formula & symmetry & system & observed & method & remark & electron band mass [mₑ] \\
\hline
LuSc5Ta2O14 & C2 & +1.2% biaxial strain in the (001) plane & - & PBEsol & - & 1.67 \\
Pb$_2$HfTiO$_6$ & P4/mmm & - & - & PBE & doubtful: the result may have an error that comes from the set-up or the analysis & 0.26 \\
CdZnTe$_2$ & P3m1 & - & - & PW91 & - & 0.07 \\
K$_2$CaC$_2$O$_6$ & R-3m & (0001) plane strained biaxially by +1.5% & - & PBEsol+D3 & - & 1.21 \\
Mg4SSeTe2 & P3m1 & - & - & mBJ & - & 0.30 \\
zinc-blende AlAs & F-43m & +3% shear strain between [001] and [110] & unstrained AlAs (zincblende, F-43m): electron mass 0.35 m_e (X minimum) & LDA & doubtful & 0.31 \\
Y$_2$HgZrO$_6$ & P2$_1$/c & - & - & PBE & - & 1.15 \\
NaAgCl2 & P4/mmm & - & - & PBEsol+SOC & - & 0.30 \\
SnGeSi$_2$O$_8$ & P3 & at 2 gigapascals & - & PBEsol & - & 0.55 \\
NaMn$_2$InTe$_4$ & I-42m & uniaxially strained by +4.5% along [110], zero transverse strain & - & PBE & - & 1.00 \\
Ba$_3$Ti$_2$SnO$_9$ & Cmmm & - & - & PBE & doubtful & 1.55 \\
CsLiZnF$_4$ & P4/mmm & at 8 gigapascals & - & PBEsol & - & 0.53 \\
Cd$_5$Zn$_3$Te$_8$ & Cm & - & - & PBE+D3 & - & 0.07 \\
BaCaMg$_4$P$_4$ & P2/m & (100) plane strained biaxially by +2% & - & PBEsol & - & 0.36 \\
BiAlO$_3$ & R3m & at the lattice parameters of BiFeO$_3$ & - & PBEsol & - & 0.34 \\
Al$_4$PAs$_3$ & I-42m & - & - & PBE & - & 0.31 \\
K$_2$AuAs & Cmcm & (001) plane strained biaxially by +1% & - & PBEsol & - & 0.27 \\
Ge$_2$Si$_3$ & Imm2 & uniaxially strained by +1% along [001], zero transverse strain & - & r²SCAN & - & 0.27 \\
Mg$_3$CdZn$_2$O$_6$ & P3m1 & at 2.5 gigapascals & - & PBEsol & - & 0.30 \\
Al$_5$P$_3$As$_2$ & R3m & at the lattice parameters of Ga$_5$P$_3$As$_2$ & - & PBE & - & 0.33 \\
MgZn$_3$S$_2$Se$_2$ & P3m1 & at 8 gigapascals & - & WC & - & 0.17 \\
monoclinic HfO$_{9}$Pb$_{3}$SnZr & Pm, no. 6 & uniaxial strain ∥ [100]: +1% & - & revPBE & doubtful & 0.40 \\
ZrSi7C8 & Pm & - & - & r²SCAN & doubtful & 0.51 \\
BaPbO$_3$ & Imma & - & - & LDA & doubtful: the gap is so narrow that the bands may be inverted & 0.70 \\